{"compound": "NaMg7C12", "space_group": "C2/m", "system": "pair in the close arrangement", "method": "r²SCAN", "remark": "doubtful", "total spin magnetic moment of the cell [μB]": 2, "pair interaction energy E_int (negative values indicate attraction) [eV]": -0.092}
{"compound": "Cd5B3O9F", "space_group": "Cm", "system": "neutral vacancy on the Cd sublattice (V_Cd) (next to 6 O), 36-atom supercell", "method": "r²SCAN", "total spin magnetic moment of the cell [μB]": 2, "highest spin moment of any atom [μB]": 0.192}
{"compound": "Cs2Al2P2O9", "space_group": "P-1", "system": "neutral vacancy on the P sublattice (V_P), 45-atom supercell", "method": "BLYP", "total spin magnetic moment of the cell [μB]": 1.002, "highest spin moment of any atom [μB]": 0.480}
{"compound": "chalcopyrite magnesium silicon arsenide", "system": "vanadium substituting for Mg, 1/10 substitution", "method": "LAK", "total spin magnetic moment of the cell [μB]": 3, "highest spin moment of any atom [μB]": 2.498}
{"compound": "Mg2Cd3ZnS6", "space_group": "P3m1", "system": "Cu substituting for Cd (Cu_Cd) (site 1 of 3), 1/12 substitution", "method": "r2SCAN+rVV10", "remark": "doubtful: the moment doesn't fit the electron count, so bands are partly filled on this k-mesh", "total spin magnetic moment of the cell [μB]": 0.826, "highest spin moment of any atom [μB]": 0.360}
{"compound": "In6GaAlN8", "space_group": "Cm", "system": "neutral In vacancy (site 4 of 6), 32-atom cell", "method": "PBEsol", "total spin magnetic moment of the cell [μB]": 3, "highest spin moment of any atom [μB]": 0.566}
{"compound": "wurtzite gallium phosphide", "space_group": "P63mc", "system": "Fe substituting for Ga (Fe_Ga), 1/18 substitution", "method": "HLE16", "total spin magnetic moment of the cell [μB]": 5.002, "highest spin moment of any atom [μB]": 3.558}
{"compound": "CrPd14Te", "space_group": "P4/mmm", "system": "neutral Pd vacancy (site 1 of 5), 32-atom cell", "method": "r2SCAN+rVV10", "remark": "doubtful", "total spin magnetic moment of the cell [μB]": 4.53}
{"compound": "tetragonal barium tungstate", "system": "Ru substituting for W (Ru_W), 1/4 substitution", "method": "vdW-DF2", "total spin magnetic moment of the cell [μB]": 2.001, "highest spin moment of any atom [μB]": 1.080}
{"compound": "NaLa2FeO6", "space_group": "R-3", "system": "Sr substituting for La (Sr_La), 1/6 substitution", "method": "r2SCAN+rVV10", "total spin magnetic moment of the cell [μB]": 10, "highest spin moment of any atom [μB]": 2.467}
{"compound": "LiBaInCl6", "space_group": "P312", "system": "Se substituting for Cl (Se_Cl), doped with 16.7% selenium", "method": "AM05", "total spin magnetic moment of the cell [μB]": 1, "highest spin moment of any atom [μB]": 0.489}
{"compound": "ScAs3S6", "space_group": "P21/m", "system": "P substituting for S (P_S) (site 2 of 6), 1/24 substitution", "method": "LDA", "remark": "doubtful: the moment doesn't fit the electron count, so bands are partly filled on this k-mesh", "total spin magnetic moment of the cell [μB]": 0.567, "highest spin moment of any atom [μB]": 0.270}